Computed values

With HSE, we obtain for monoclinic CsRbAu<sub>2</sub>Te<sub>2</sub>Se<sub>4</sub> (space group C2) a theoretical E<sub>g</sub>^dir of 2.022 eV. Calculations on tetragonal BaMgO<sub>2</sub> (space group P4/nmm) with r²SCAN (remark: without LO-TO splitting) yield an ω<sub>max</sub>(Γ) of 550 cm^-1.